[ωB97M(2)//PBE0-D3(BJ)] gas-phase reaction NiBr2 + SiH4 → NiHBr + SiH3Br (remark: not checked against measurements; the program warned about an electronic state): reaction enthalpy ΔH_r at T = 298 K = 85.9 kJ mol⁻¹
[CCSD(T)//ωB97X-D3(BJ)] the gas-phase ligand exchange SiH(CH3)3 + Si2H6 → SiH2(CH3)2 + CH3SiH2SiH3 (remark: not checked against measurements): enthalpy of activation at 298 K (singlet pathway, from separated reactants) = 299.5 kJ mol⁻¹
[ωB97M-V//ωB97X-D3(BJ)] gas-phase dissociation AsCl2(NHtBu)⁻ → AsCl(NHtBu)⁻ + Cl (remark: not checked against measurements): D(0 K) = 3.26 eV
[HSE06-D3(BJ)//r2SCAN+rVV10] otherwise bare Ge(001)-(2×1), reaction GeH2* → Ge* + H2(g) (elimination from an adsorbed fragment; the group's H leaves with one of its own H atoms) bridging the two atoms of one dimer (Ge and Ge), 2.56 nm² cell (remark: not checked against measurements; the surface rearranged as it relaxed): overall reaction energy, products separated = 0.62 eV, energy change of reaction up to the adsorbed products = 0.54 eV, product desorption energy = 0.08 eV
[rev-vdW-DF2] AlB2-type TiB2 (P6/mmm): nearest-neighbor B-B distance = 1.746 angstrom, minimum B-Ti distance = 2.374 angstrom, nearest-neighbor Ti-Ti distance = 3.025 angstrom
[TASK] interstitial H near the interface of amorphous Al2O3 on β-Ga2O3(-201), 1.1 Å into the amorphous Al2O3 from interface 2, bonded to 1 O at charge +1, bonded to 1 Ga at charge -1 (remark: one site in one model; a metastable level in HSE06; the H stays a proton, with its electrons on the stack's own atoms; the same calculation in HSE06 missed its lab check): (0/-1) charge transition level above the VBM of β-Ga2O3 = 1.43 eV
[r2SCAN+rVV10] near-interface N dangling bond back-bonded to three Ga for Si3N4 on polar GaN faces, 0.9 Å into the GaN from interface 2, the N face, (000-1), of GaN against Si3N4, total charge 0, reaction: N• + H2 → N-H + H (remark: one path at one site in one model; the released atom ends up bonded, not free; not checked against measurements): activation energy for the reverse reaction, E_a,r = 1.08 eV
[r2SCAN+rVV10] alpha-cristobalite SiO2 (101) surface carrying 4.9 × 10¹⁴ single silanols/cm², band of the skeletal bend at C bonded to three C and N (mixed with the C-C stretch of CH3 bonded to C; rock of CH3 bonded to C; the highest in wavenumber of 3 such; 5 modes per cell) at the reacting site after the step O-H* + Mo(NtBu)2(NMe2)2 → O-Mo(NtBu)2(NMe2)* + HNMe2, 1.6 nm² cell (remark: such values missed their lab check in r2SCAN+rVV10; the product may have lower forms): harmonic vibrational frequency (intensity-weighted average) = 1211 cm-1
[r2SCAN+rVV10] ZrSiO4 (amorphous), reaction Zr-O + H2O → Zr-OH + H-O of one molecule with one Zr-O bond, at one 2.09 Å bond picked for a low transition state, with the attacked Zr bonded to 5 O, and the leaving O to 3 Zr at angles of 98° and 149° to the bond, in the product (remark: a learned potential made the glass; other bonds change too; the attacked bond doesn't fully break): Zr(attacked)–O(leaving) distance = 2.27 angstrom, Zr–O distance (attacked atom to the molecule's O) = 2.27 angstrom, distance between the attacking molecule's oxygen and the transferring hydrogen = 1.96 angstrom, distance between the leaving O and the transferred H = 0.98 angstrom
[CCSD(T)//ωB97X-D3(BJ)] gas-phase ion-pair formation e⁻ + GaMe2(SH) → GaMe2⁺ + SH⁻ + e⁻ (remark: not checked against measurements): minimum energy thermochemically required for the reaction at 0 K = 7.56 eV
[non-spin-polarized r2SCAN+rVV10//rev-vdW-DF2] loss of one H atom from adsorbed CCHCHCHC(C)O to the Ir(211) surface, leaving CCHCHCC(C)O* and H* (remark: the same calculation in rev-vdW-DF2 missed its lab check; these minima needn't be the lowest): forward energy barrier measured from the nearest reactant-side minimum along the reaction path = 0.551 eV, reverse activation barrier from the local minimum immediately after the transition state = 0.827 eV
[r2SCAN] amorphous GaZnO_x (Ga/Zn = 2/1), O atom (neighbours Ga at 1.79 Å (which has 4 O), Ga at 1.98 Å (5 O), Ga at 1.98 Å (5 O); 2.69 Å from the defect) at interstitial H (charge -1; as H on metal; nearest metals Ga at 1.7 Å, Ga at 1.8 Å, Ga at 3.2 Å, Ga at 3.3 Å and Ga at 3.6 Å) (remark: such values missed their lab check; a learned potential made the glass; usually not the lowest form at this charge; includes a lasting rearrangement of the glass): ¹⁷O C_Q = 5.13 MHz, asymmetry parameter of the nuclear quadrupole interaction = 0.73